1. BaSO4 (space group I41/amd): r2SCAN electronic permittivity by r2SCAN 2.78
2. Na3Ag2Cu(CN)6 (space group C2/m): r2SCAN density 2.76 g/cm³, energy above competing phases 216 meV/atom, cohesive energy 4.88 eV/atom
3. Y₂NiCrO₆ (space group P2₁/c): r2SCAN formation energy -2.87 eV/atom
4. Ni3InH (space group P63/mmc): r2SCAN (remark: metallic, and in good metals electrons carry most of the heat) Debye mean of the sound speeds 3.13 km/s, highest sound speed in any direction 5.85 km/s, lowest sound speed in any direction 2.53 km/s, acoustic impedance of a polycrystal 50.5 MRayl, least lattice thermal conductivity at 300 K by Cahill's model 1.11 W/(m K)
5. Rb2CdP2O7 (space group P21/c): r2SCAN+rVV10 bulk modulus 39 GPa
6. SrIn₂P₂ (space group P6₃/mmc): r2SCAN+rVV10 shear modulus 38 GPa, Young's modulus 94 GPa
7. Co(AsF₆)F₂ (space group P-1): r2SCAN+U volume 12.8 Å³/atom
8. Co3Ga (space group Pm-3m): r2SCAN (remark: the magnetic order is undecided) magnetic moment 1.25 μB/atom